Task: estimate the RPBE//rev-vdW-DF2 result for CH₃C(O)₂CHC(CH)O* on Ru(101̄5) (remark: the same calculation in rev-vdW-DF2 missed its lab check).
Answer: energy of formation from CH₄(g), H₂O(g) and H₂(g) 7.14 eV

Task: estimate the HSE result for interstitial F in amorphous InGaZnO4 of low density (5.24 g/cm³) (mean over 3 sites with 2 In + 1 Ga around the defect's anion, Fermi level at the conduction band minimum, against ½F2) (remark: a learned potential made the glass; not checked against measurements).
Answer: formation energy at charge -1 -2.91 eV

Q: What does rev-vdW-DF2 give for CCHCHCHO* on Mo(321) (remark: this method missed its lab check)?
A: The energy of formation from CH₄(g), H₂O(g) and H₂(g) is 2.26 eV.

Task: estimate the r2SCAN+rVV10//rev-vdW-DF2 result for CH₃N(CH₂)CH₃* on Rh(111) (remark: the same calculation in rev-vdW-DF2 missed its lab check; the slab's lower magnetic state isn't used).
Answer: energy of formation from CH₄(g), NH₃(g) and H₂(g) 1.77 eV

Task: estimate the HSE06 (relaxed in HSE06) result for a peroxide defect formed by hole self-trapping (charge state +2) in amorphous In-Ga-Zn-O (In:Ga:Zn = 3:1:1) (on atoms within a few Å of an O site at the top of the valence band, originally bonded to Zn at 1.93 Å, In at 2.15 Å, In at 2.22 Å, In at 2.26 Å, Fermi level at the conduction band minimum, against the perfect film) (remark: a learned potential made the glass; not checked against measurements, and a related check on crystals missed; one site in one model).
Answer: formation energy at charge +2 2.82 eV